Calculated properties

RbK2P (space group Fm-3m), (110) surface, 11.2 Å film
functional: HSE06
mean nearest-neighbour distance: 3.382 Å
height difference between the highest and lowest nuclei in the film: 9.353 Å
smallest interatomic separation: 3.320 Å

orthorhombic Y3Si(010) slab (space group Pnma, orthorhombic), 4.5 Å film
functional: r2SCAN
mean nearest-neighbour distance: 2.885 Å
height difference between the highest and lowest nuclei in the film: 3.371 Å
smallest interatomic separation: 2.847 Å

TaPd (space group P4/nmm), (110) surface, 4.6 Å film
functional: r2SCAN
mean nearest-neighbour distance: 2.556 Å
height difference between the highest and lowest nuclei in the film: 2.338 Å
smallest interatomic separation: 2.556 Å

monoclinic ordered Ge0.75Si0.25C(010) slab (space group Cm, monoclinic), 6.5 Å film
functional: PBEsol
mean nearest-neighbour distance: 1.732 Å
height difference between the highest and lowest nuclei in the film: 6.043 Å
smallest interatomic separation: 1.407 Å